Simulation summary

gas-phase MoCl$_{4}$ + Zn(C$_{2}$H$_{5}$)$_{2}$ ligand-exchange product complex before dissociation into Mo(C$_{2}$H$_{5}$)Cl$_{3}$ and Zn(C$_{2}$H$_{5}$)Cl, spin triplet
functional: ωB97X-D3(BJ)
Cl-Zn Mayer bond order (shorter additional bond between the two reactants): 0.26
Cl-Zn distance (longer additional bond between the two reactants): 2.58 Å
Cl-Zn Mayer bond order (longer additional bond between the two reactants): 0.26
total Hirshfeld charge on the first reactant's atoms: -0.24 e
net spin population on the first reactant's atoms: 1.96